Computed values

Calculations on Cs5AsS4F2 in Amm2, no. 38 with r²SCAN+rVV10 yield a net magnetic moment μ of 0.00 Bohr magnetons per atom.
With r2SCAN meta-GGA, we obtain for Ca5Ac2 in I4/mmm, no. 139 a net magnetic moment μ of 0.00 Bohr magnetons per atom.
With HSE06 hybrid DFT, we obtain for CrP2O6 in C2/c, no. 15 a net magnetic moment μ of 0.00 Bohr magnetons per atom.
Calculations on Ba3Sb2O8 in R-3m with r2SCAN meta-GGA yield a net magnetic moment μ of 0.00 Bohr magnetons per atom.
Calculations on Rb2LaNb2O7 in Cmcm, no. 63 with r2SCAN meta-GGA yield a net magnetic moment μ of 0.00 Bohr magnetons per atom.
Calculations on V12FeGa3 in Pmmm with r2SCAN meta-GGA yield a net magnetic moment μ of 0.14 Bohr magnetons per atom.
With r2SCAN meta-GGA, we obtain for V3GaC in Cmcm, no. 63 a net magnetic moment μ of 0.00 Bohr magnetons per atom.
With r2SCAN meta-GGA, we obtain for CaZnOS (calcium zinc oxysulfide) in P63mc, no. 186 a net magnetic moment μ of 0.00 Bohr magnetons per atom.
Calculations on mattagamite (cobalt ditelluride) with r2SCAN meta-GGA yield a net magnetic moment μ of 0.33 Bohr magnetons per atom.
Calculations on CuAuF5 in P-1, no. 2 with r²SCAN+U yield a net magnetic moment μ of 0.00 Bohr magnetons per atom.
With r2SCAN meta-GGA, we obtain for Gd3NbO7 in Cmcm (remark: the magnetic order is undecided) a net magnetic moment μ of 0.00 Bohr magnetons per atom.
With r²SCAN+rVV10, we obtain for K3Cu3As2 in R-3m a net magnetic moment μ of 0.00 Bohr magnetons per atom.
Calculations on YMgAu in P-62m with r2SCAN meta-GGA yield a net magnetic moment μ of 0.00 Bohr magnetons per atom.
Calculations on Mg11Ni4Cd9 in Cmmm with r2SCAN meta-GGA yield a net magnetic moment μ of 0.00 Bohr magnetons per atom.
With r²SCAN+rVV10, we obtain for TaNiTe2 in Pmna, no. 53 a net magnetic moment μ of 0.00 Bohr magnetons per atom.
With r2SCAN meta-GGA, we obtain for CsCl-type LuRh a net magnetic moment μ of 0.00 Bohr magnetons per atom.
With r²SCAN+rVV10, we obtain for CdIn4Sb4Se in R3m a net magnetic moment μ of 0.00 Bohr magnetons per atom.
With r2SCAN meta-GGA, we obtain for Ca2Ni3P4 in P-4m2 a net magnetic moment μ of 0.00 Bohr magnetons per atom.
With LAK, we obtain for K2SiP2 in Ibam a net magnetic moment μ of 0.00 Bohr magnetons per atom.
Calculations on TbPtIn5 in P4/mmm with r2SCAN meta-GGA (remark: 4f moments left out) yield a net magnetic moment μ of 0.00 Bohr magnetons per atom.
Calculations on CaAcZn2 in Fm-3m, no. 225 with r2SCAN meta-GGA yield a net magnetic moment μ of 0.00 Bohr magnetons per atom.
Calculations on BaNiZn2 in Cmcm with r2SCAN meta-GGA yield a net magnetic moment μ of 0.00 Bohr magnetons per atom.
With r²SCAN+U, we obtain for CoCrO4 (cobalt(II) chromate) in Cmcm, no. 63 a net magnetic moment μ of 0.00 Bohr magnetons per atom.
Calculations on Nb3Co4B7 in Cmcm, no. 63 with r²SCAN+rVV10 (remark: the magnetic order is undecided) yield a net magnetic moment μ of 0.09 Bohr magnetons per atom.